| formula | symmetry | system | theory | remark | surface energy [J/m2] |
|---|---|---|---|---|---|
| KVMoO6(001) | Pnma, orthorhombic | - | DFT (r2SCAN) | - | 0.3 |
| Lu17Al6MoO36(001) | P1, triclinic | - | DFT (r2SCAN) | may be polar | 1.5 |
| AgCu2AsTe4 | I-42m | (001) surface | r²SCAN+rVV10 | - | 0.5 |
| Ca32ZrTi7N32 | P1 | (011) surface | DFT (r2SCAN) | - | 1.1 |
| CuAl2-type FeSn2(312) | - | - | DFT (r2SCAN) | - | 0.9 |
| BeGa2S4 | I-4 | (101) surface | DFT (r2SCAN) | may be polar | 0.6 |
| CaS3 | P-421m | (100) surface | DFT (r2SCAN) | - | 0.3 |
| Hg5TeS4(001) | I-4m2, tetragonal | - | r²SCAN+rVV10 | - | 0.2 |
| YPaO4 | I41/amd | (111) surface | DFT (r2SCAN) | - | 1.1 |
| Al4Si(231) | I4/m, tetragonal | - | DFT (r2SCAN) | - | 0.9 |
| Ta3Os2(105) | I4/mmm, tetragonal | - | DFT (r2SCAN) | - | 2.3 |
| TiMoTc(010) | Cmcm, orthorhombic | - | r²SCAN+rVV10 | - | 3.2 |
| Zr4CuAl(312) | I422, tetragonal | - | DFT (r2SCAN) | - | 1.8 |
| Si(CN2)2(221) | Pn-3m, cubic | - | DFT (r2SCAN) | may be polar | 1.2 |
| Sc2Ni3Ir(11-20) | R-3m, rhombohedral | spin-restricted | DFT (r2SCAN) | - | 2.2 |
| PbTiO4(012) | P2/c, monoclinic | - | DFT (r2SCAN) | - | 1.3 |
| Tl2Cu2SnS4 | Ibam | (001) surface | DFT (r2SCAN) | may be polar | 0.5 |
| Ag2SnSe3(010) | Cc, monoclinic | - | r²SCAN+rVV10 | - | 0.5 |
| In32P31O(211) | P-43m, cubic | - | r²SCAN+rVV10 | - | 1.0 |
| La2CuSnO6(011) | P2_1/m, monoclinic | - | DFT (r2SCAN) | - | 1.2 |
| Nd2CuSn6(100) | Cmmm, orthorhombic | - | DFT (r2SCAN) | - | 0.8 |
| RuAl2(110) | I4/mmm, tetragonal | - | DFT (r2SCAN) | - | 1.9 |
| Y8Si11 | Imm2 | (123) surface | DFT (r2SCAN) | - | 1.1 |
| Fe5Si(10-14) | P-3m1, trigonal | - | DFT (r2SCAN) | - | 2.5 |